Simulation summary

4H-CSi, Fe substituting for Si, polytype 4H, site Si_h, q = +1, unpaired electrons: 1, N_def = 1E20 cm^-3, carrier scattering excluded, direction-averaged by r²SCAN + T-matrix and Boltzmann transport (remark: this method missed its lab check on dopants that give free carriers; leaves out scattering by the defect's spin or reorientation) -> lattice thermal conductivity at room temperature with defect scattering from the mass difference only 283 W/(m K)
β-N₄Si₃, Ta substituting for Si, q = +1, defect density 1×10²⁰ cm⁻³, without phonon-carrier scattering, orientational average by PBEsol (partly with r²SCAN force constants) + T-matrix and Boltzmann transport (remark: the same calculation in r2SCAN missed its lab check on dopants that give free carriers; the defect's scattering is probably a little low; this method makes the pure crystal's conductivity far too high) -> lattice thermal conductivity at room temperature with defect scattering from force-constant changes only 94.9 W/(m K)
wurtzite GaN, Al in an interstitial position, q = +3, defect density 1×10²⁰ cm⁻³, without phonon-carrier scattering, orientational average by r²SCAN + T-matrix and Boltzmann transport (remark: this method missed its lab check on dopants that give free carriers; the defect's scattering is probably a little low) -> κL (300 K, massless defect, IFC perturbation only) 77.6 W/(m K)
zinc blende BP [F4̄3m, No. 216], Y substituting for B, charge q = 0, with off-site relaxation of Y by PBEsol (partly with r²SCAN force constants) + T-matrix and Boltzmann transport (remark: the same calculation in r2SCAN missed its lab check; may not be converged in the phonon mesh; rough, as it's largely extrapolated to long waves; from a small supercell, whose images affect the defect strongly) -> lattice part of the thermal conductivity at room temperature with 1 × 10²¹ defects per cm³ 30.7 W/(m K)
ZB AsGa, Ba substituting for Ga, charge state -1, off-center Ba, free-carrier scattering neglected, defect concentration 1×10²⁰ cm⁻³ by r²SCAN + T-matrix and Boltzmann transport (remark: this method missed its lab check on dopants that give free carriers; rough, as an atom is too loosely held to be harmonic) -> lattice thermal conductivity at room temperature with defect scattering from the mass difference only 32.4 W/(m K)
zinc blende AlAs, vanadium substituting for Al, charge-neutral, N↑ − N↓ = 2 by r²SCAN + T-matrix and Boltzmann transport (remark: this method missed its lab check; leaves out scattering by the defect's spin or reorientation) -> κ_lat(300 K) at a defect concentration of 1×10¹⁷ cm⁻³ 100 W/(m K), phononic thermal conductivity at room temperature with 1 × 10¹⁸ defects per cubic centimeter 99.4 W/(m K), κ_lat(300 K) at a defect concentration of 1×10¹⁹ cm⁻³ 90.6 W/(m K), κL at room temperature with 1 × 10²⁰ defects/cm³ 56.9 W/(m K), lattice part of the thermal conductivity at room temperature with 1 × 10²¹ defects per cm³ 23.5 W/(m K)
wurtzite AlN [P63mc], interstitial As, charge -1, no free-carrier scattering, averaged over directions by PBEsol (partly with r²SCAN force constants) + T-matrix and Boltzmann transport (remark: the same calculation in r2SCAN missed its lab check on dopants that give free carriers; the defect's scattering is probably a little low; rough, as it's largely extrapolated to long waves; rough, as an atom is too loosely held to be harmonic) -> lattice part of the thermal conductivity at room temperature with 1 × 10²¹ defects per cm³ 14.3 W/(m K)
zinc-blende GeSi [F-43m], Ni on Ge's site, ordered model, neutral by PBEsol (partly with r²SCAN force constants) + T-matrix and Boltzmann transport (remark: the same calculation in r2SCAN missed its lab check; rough, as it's largely extrapolated to long waves; rough, as its electronic state depends on the k-points; the real, disordered material conducts heat much less well; the force constants are rough) -> lattice part of the thermal conductivity at room temperature with 1 × 10²¹ defects per cm³ 7.31 W/(m K)
diamond cubic Si, substitutional Co dopant, 1E20 defects/cc, defect charge +1, free-carrier scattering off by r²SCAN + T-matrix and Boltzmann transport (remark: this method missed its lab check on dopants that give free carriers) -> lattice thermal conductivity at room temperature with defect scattering from the mass difference only 120 W/(m K), lattice thermal conductivity at room temperature with defect scattering from force-constant changes only 111 W/(m K)
C [Fd-3m], Ni on C's site, charge -1, 3 unpaired electrons, no free-carrier scattering, 1e20 defects/cm³ by PBEsol (partly with r²SCAN force constants) + T-matrix and Boltzmann transport (remark: the same calculation in r2SCAN missed its lab check on dopants that give free carriers; leaves out scattering by the defect's spin or reorientation; from a small supercell, whose images affect the defect strongly) -> LTC at room temperature with a 20 nm boundary MFP 64.6 W/(m K), LTC at room temperature with a 100 nm boundary MFP 175 W/(m K), LTC at room temperature with a 1000 nm boundary MFP 335 W/(m K)
monoclinic Ga₂O₃, As substituting for Ga, octahedral Ga site, +2 charge state, free-carrier scattering neglected, defect concentration 1×10²⁰ cm⁻³, directionally averaged by HSE06 (partly with r²SCAN force constants) + T-matrix and Boltzmann transport (remark: the same calculation in r2SCAN missed its lab check on dopants that give free carriers) -> lattice thermal conductivity at room temperature with defect scattering from the mass difference only 16.2 W/(m K)
zinc blende AlSb, Zn substituting for Al, 1E20 defects/cc, defect charge -1, free-carrier scattering off by PBEsol (partly with r²SCAN force constants) + T-matrix and Boltzmann transport (remark: the same calculation in r2SCAN missed its lab check on dopants that give free carriers; the defect's scattering is probably a little low) -> LTC at room temperature with a 20 nm boundary MFP 4.30 W/(m K), LTC at room temperature with a 100 nm boundary MFP 9.45 W/(m K), LTC at room temperature with a 1000 nm boundary MFP 19.0 W/(m K)
wurtzite InN [P6₃mc, No. 186], Ga substituting for In, charge state 0, defect concentration 1×10²⁰ cm⁻³, orientational average by HSE06 (partly with r²SCAN force constants) + T-matrix and Boltzmann transport (remark: the same calculation in r2SCAN missed its lab check) -> LTC at room temperature with a 20 nm boundary MFP 11.2 W/(m K), LTC at room temperature with a 100 nm boundary MFP 25.9 W/(m K), LTC at room temperature with a 1000 nm boundary MFP 52.3 W/(m K)
c-BN, Ta substituting for B, charge state 0, 2 unpaired spins, defect concentration 1e20 cm⁻³ by HSE06 (partly with r²SCAN force constants) + T-matrix and Boltzmann transport (remark: the same calculation in r2SCAN missed its lab check; leaves out scattering by the defect's spin or reorientation; the force constants are rough) -> LTC at room temperature with a 20 nm boundary MFP 56.3 W/(m K), LTC at room temperature with a 100 nm boundary MFP 136 W/(m K), LTC at room temperature with a 1000 nm boundary MFP 234 W/(m K)
c-AsB, O in an interstitial position, zero net charge by PBEsol (partly with r²SCAN force constants) + T-matrix and Boltzmann transport (remark: the same calculation in r2SCAN missed its lab check; from a small supercell, whose images affect the defect strongly; rough, as an atom is too loosely held to be harmonic) -> κ_lat(300 K) at a defect concentration of 1×10¹⁷ cm⁻³ 1240 W/(m K), phononic thermal conductivity at room temperature with 1 × 10¹⁸ defects per cubic centimeter 1140 W/(m K), κ_lat(300 K) at a defect concentration of 1×10¹⁹ cm⁻³ 680 W/(m K), κL at room temperature with 1 × 10²⁰ defects/cm³ 214 W/(m K), lattice part of the thermal conductivity at room temperature with 1 × 10²¹ defects per cm³ 78.2 W/(m K)
ZnInGaO4 [R3m], Al on Ga's site, ordered model, neutral, 1e20 defects/cm³, averaged over directions by HSE06 (partly with r²SCAN force constants) + T-matrix and Boltzmann transport (remark: the same calculation in r2SCAN missed its lab check; the real, disordered material conducts heat much less well) -> lattice thermal conductivity at room temperature with defect scattering from the mass difference only 24.8 W/(m K), lattice thermal conductivity at room temperature with defect scattering from force-constant changes only 25.2 W/(m K)